formula, system, theory, remark, result
Si, tungsten on a lattice site, HSE06, "spin-orbit coupling matters here, and is left out; less sure for a partly filled d or f shell; a charge may not be stable", (0/−1) thermodynamic transition level above the valence band edge 1.08 eV; (0/−1) thermodynamic transition level below the conduction band edge 0.06 eV
RuCp2 adsorbed on bare NiAl(110), "coverage 1.08 × 10¹⁴ cm⁻², molecular state", r2SCAN+rVV10, this method missed its lab check, ΔE_ads (negative means binding) -0.63 eV
"N atom transfer from adsorbed CH₃N to the Al-terminated RuAl(100) surface, leaving CH₃*", -, optB88-vdW//rev-vdW-DF2, not checked against measurements, ΔE_rxn (species adsorbed separately) -0.39 eV
bare Mo(110), "C atom (bonded to O and Mo, and to 3 Mo of the surface; C-O 1.36 Å, C-Mo 2.51 Å, C-surface Mo 2.02 to 2.28 Å; one of 2 alike) of intact adsorbed Mo(CO)6, coverage 0.89 per nm²", PBEsol ΔSCF on r2SCAN+rVV10 geometries, "not checked against measurements; partly dissociated, with a bond stretched by over 18%", C 1s core-level shift (work function of the adsorbate-free surface added) with respect to C bound to O and Mo in gaseous molybdenum hexacarbonyl -4.13 eV